| Compound | System | Method | Pd-Cl distance (centre to ligand) [Å] | Shortest Pd-C distance (centre to ligand) [Å] | Longest Pd-C distance (centre to ligand) [Å] | Intrinsic atomic orbital charge on the central Pd [e] | Bader charge on the central Pd [e] |
|---|---|---|---|---|---|---|---|
| gaseous PdCl2(cod) | cod: 1,5-cyclooctadiene | PBE0-D3(BJ) | 2.277 | 2.180 | 2.201 | 0.79 | 0.63 |